Simulation summary

Crystal	Space group	Case	Method	Remark	Result
m-hafnium dioxide	-	Ta_i, charge +2, spin 1/2, about C1 symmetry, nucleus: O with 3 Hf at 2.11 to 2.32 Å and 1 Ta at 2.19 Å, 2.19 Å from the atom with the most spin	DD-PBE0 on HSE06 geometries	the sign means little, as η is near 1	quadrupole coupling eQVzz/h of ¹⁷O 2.75 MHz
cubic Y2O3	Ia-3	vacancy of Y, charge +1, spin 1, on the Y site with 6 O at a mean 2.28 Å, about C1 symmetry, nucleus: O with 3 Y at 2.15 to 2.23 Å, 3.14 Å from the atom with the most spin	HSE06	the state is in doubt; the sign means little, as η is near 1	quadrupole coupling eQVzz/h of ¹⁷O 1.02 MHz; field-gradient asymmetry η 0.93
alpha-quartz silicon dioxide	-	Sn_Si-C_O pair, charge -1, spin 1/2, about C1 symmetry, nucleus: O with 2 Si at 1.60 to 1.61 Å, 3.22 Å from the atom with the most spin	r²SCAN on HSE06 geometries	-	quadrupole coupling eQVzz/h of ¹⁷O -5.18 MHz; net spin on the atom (in its Voronoi cell) 0.010 electrons
indium gallium zinc oxide (InGaZnO4)	#10	Mn_Ga, Ga and Zn ordered in rows, charge +2, spin 1, about Cs symmetry, nucleus: O with 1 Mn at 1.73 Å, 1 Ga at 2.04 Å and 1 Zn at 2.14 Å, 1.73 Å from the atom with the most spin, mean of 2 alike	r²SCAN on HSE06 geometries	-	quadrupole coupling eQVzz/h of ¹⁷O 6.80 MHz; net spin on the atom (in its Voronoi cell) 0.035 electrons
m-zirconium oxide	-	Ge_Zr, charge +1, spin 1/2, about C1 symmetry, nucleus: O with 1 Ge at 1.88 Å and 2 Zr at 2.15 to 2.28 Å, 2.62 Å from the atom with the most spin	r²SCAN on HSE06 geometries	-	quadrupole coupling eQVzz/h of ¹⁷O -5.02 MHz; net spin on the atom (in its Voronoi cell) 0.046 electrons
alpha-Al2O3	R-3c	interstitial H next to interstitial H, charge +1, spin 1/2, about C1 symmetry, nucleus: O with 4 Al at 1.87 to 2.01 Å and 1 H at 1.94 Å, 1.94 Å from the atom with the most spin	r²SCAN on HSE06 geometries	this charge is never the stable one	quadrupole coupling eQVzz/h of ¹⁷O 2.08 MHz; net spin on the atom (in its Voronoi cell) 0.057 electrons
zinc(II) oxide (ZnO)	-	V_Zn-Si_Zn pair, charge +1, spin 1/2, about C1 symmetry, nucleus: O with 4 Zn at 1.96 to 1.99 Å, 3.01 Å from the atom with the most spin	r²SCAN on HSE06 geometries	-	quadrupole coupling eQVzz/h of ¹⁷O -0.69 MHz; net spin on the atom (in its Voronoi cell) 0.045 electrons
hexagonal lanthanum(III) oxide	#164	H_i, charge 0, spin 1/2, about D3d symmetry, nucleus: O with 6 La at 2.72 to 2.74 Å and 1 H at 3.05 Å, 3.05 Å from the atom with the most spin, mean of 2 alike	r²SCAN on HSE06 geometries	this charge is never the stable one	quadrupole coupling eQVzz/h of ¹⁷O 0.45 MHz; net spin on the atom (in its Voronoi cell) 0.009 electrons